DFT results

1. ordered Mg₀.₅Cd₀.₅S (space group R3m), (112̄0) slab, 6.1 Å film: HISS calculated bandgap 3.79 eV
2. AgCu₅ (space group Cmmm): r²SCAN N(E) within ~0.4 eV of EF 0.281 states/eV per atom
3. Sr3SSe2 (space group Immm): GGA-PBEsol min. optical phonon freq. at Γ (imag. as negative) 90.18 cm⁻¹, mean electronic dielectric constant ε∞ 5.238, polarization-averaged long-wavelength refractive index 2.289
4. Zr₄N₃ (space group C2/m), neutral point defect Hᵢ, 42-atom cell, Zr-rich: PET-OMAD-S (machine-learned potential) formation energy -0.60 eV
5. Sc₂Pd₃Al (space group P3̄m1), neutral point defect Al(Pd) (next to 1 Al, 6 Pd and 7 Sc), 48-atom cell, from the pure elements: r2SCAN+SOC (remark: doubtful: it includes the strain energy of another functional's geometry) formation energy 0.91 eV
6. TiRhCu (space group I4mm), (110) slab, 8.9 Å film: PET-OMat-S (machine-learned potential) E_surf 1.69 J m-2
7. HfZr₂N₃ (space group P6̄m2), neutral point defect Nᵢ, 48-atom cell, from the pure elements: r2SCAN+rVV10 (remark: doubtful: it includes the strain energy of another functional's geometry) formation energy 2.63 eV
8. chalcopyrite zinc silicon arsenide, point defect Bi(As), 1 in 16: HSE calculated widest gap in the density of states around EF 1.609 eV, calculated energy gap between occupied and unoccupied states 1.609 eV; vs lab value: undoped ZnSiAs2 (chalcopyrite, I-42d): band gap 1.74 eV (298 K, pseudodirect)
9. Sn2Ge3Se4Te (space group Cm), (010) surface, 6.1 Å film: r2SCAN+SOC (remark: doubtful: it includes the strain energy of another functional's geometry) E_surf 0.32 J m-2
10. Zr₈N₇ (space group C2/m), point defect P(N) (site 4 of 4), 1 in 14: BEEF-vdW N(E) within ~0.4 eV of EF 0.361 states/eV per atom
11. BeZnS₂ (space group Pmc2₁), (010) slab, 6.3 Å film: r2SCAN+D3(BJ) CBM depth below vacuum 2.65 eV
12. Ag4Cu (space group Pmmm), (110) surface, 4.5 Å film: r2SCAN+SOC (remark: doubtful) N(E) within ~0.2 eV of EF 0.352 states/eV per atom
13. Cu₄Co₂SiGeO₁₀ (space group Cm): r²SCAN maximum local spin moment 2.691 μB
14. ScInS₂ (space group P6₃/mmc), point defect Sb(S), 1 in 16: r²SCAN (remark: doubtful: the cells may differ in a second way, such as a distortion that only some of them made, so their differences needn't come from the stated change) substitution energy 2.80 eV
15. ordered Mn₂Ga₀.₅Al₂.₅ (space group C2/m), (010) slab, 7.9 Å film: r2SCAN+rVV10 workfunction 4.62 eV
16. ordered Mg₀.₂₅Zn₀.₇₅Te, (112̄0)-oriented slab, about 11 Å thick: HSE ionization potential 5.89 eV
17. MnAlTe4 (space group P2/m), sheet, 1 layer: optB88-vdW (remark: doubtful: it includes the strain energy of another functional's geometry) enthalpy of formation -0.13 eV atom⁻¹
18. LiZrRhSn (space group F4̄3m), neutral point defect Li(Zr), 32-atom cell, from the pure elements: SOGGA11 (remark: doubtful: it includes the strain energy of another functional's geometry) formation energy 1.67 eV
19. SnTe3 (space group P4/mmm), Bi substituting for Sn, 1 in 8: r²SCAN N(E) within ~0.4 eV of EF 0.443 states/eV per atom
20. Ni₂BiS (space group Pmma), 2D sheet, 2 layers: LDA N(E) within ~0.2 eV of EF 0.562 states/eV per atom
21. Cu₂HfS₂Se (space group C2/m), (100) slab, 9.2 Å film: HSE12 calculated bandgap 2.27 eV
22. ordered Ba₀.₅Ca₀.₅ (space group P4/nmm), (101) slab, 8.3 Å film: LDA N(E) within ~0.2 eV of EF 1.206 states/eV per atom
23. Ta₂NbMo₃ (space group P4/mmm), (110) slab, 4.5 Å film: HISS calculated bandgap 0.00 eV
24. Ca₄BiTe₂Br (space group Cccm): WC (remark: doubtful) me* 0.26 m0
25. Mo₃S₂Se₄, neutral point defect V(S) (site 1 of 2) in a sheet, 27-atom cell: HISS (remark: doubtful) CBM depth below vacuum 4.13 eV
26. MgGa₂ (space group I4/mmm), (110) slab, 4.3 Å film: GGA-PBEsol (remark: doubtful) N(E) within ~0.2 eV of EF 0.461 states/eV per atom
27. Ge₇C (space group Pm), point defect Ga(Ge) (site 3 of 7), 1 in 28: r2SCAN+rVV10 N(E) within ~0.4 eV of EF 0.112 states/eV per atom
28. NbNi₂Al₅ (space group I4/mmm), (100) slab, 3.9 Å film: PBEsol+DMFT largest long-lived d-shell local moment in the paramagnetic state 0.140 μB, largest unscreened (instantaneous) d-shell local moment 1.739 μB, m*/m_band 1.120
29. HfNi₄Al₃ (space group P4/mmm), point defect Pb(Al) (site 3 of 3), 1 in 12: HSE N(E) within ~0.4 eV of EF 0.370 states/eV per atom
30. HfZr5C4N2 (space group C2/m): r²SCAN mean bond length at the Zr site for 6-fold coordination 2.329 angstrom, mean bond length at the Hf site for 6-fold coordination 2.339 angstrom
31. RuIrCu2Al8 (space group C222), neutral Cu vacancy (next to 8 Al and 2 Ru), 36-atom cell, from the pure elements: MACE-MPA-0 (machine-learned potential) formation energy 1.08 eV
32. VMnCo4Ga2 (space group R-3m), neutral Ga vacancy, 32-atom cell, from the pure elements: r²SCAN (remark: doubtful) formation energy 3.91 eV